With r²SCAN+rVV10, we obtain for monoclinic Tl<sub>3</sub>Ho<sub>2</sub>ScS<sub>6</sub> (C2/m, #12) a d<sub>NN</sub>(Sc–S) of 2.61 angstrom, a d<sub>NN</sub>(Ho–S) of 2.71 angstrom and a d<sub>NN</sub>(Tl–S) of 3.17 angstrom.
With DFT-r2SCAN, we obtain for CrCoIr6 (P4/mmm) an ε″ (interband, 0.5 eV) of 109, an ε″ (interband, 0.75 eV) of 81, an ε″ (interband, 1 eV) of 56, an ε″ (interband, 1.25 eV) of 48, an ε″ (interband, 1.5 eV) of 42 and an ε″ (interband, 2 eV) of 38.
Calculations on monoclinic K<sub>3</sub>LaEr<sub>2</sub>S<sub>6</sub> (C2/m, #12) with r²SCAN+rVV10 shifted to the HSE06 gap yield a RI (λ = 589 nm, ⊥ ab plane) of 2.16, a n<sub>b</sub>(589 nm) of 2.29 and a refractive index n<sub>a</sub> at 589 nm of 2.29.
Calculations on Sc2MgIn5 (Amm2) with DFT-r2SCAN yield a DOS at the Fermi level of 0.44 per eV per atom.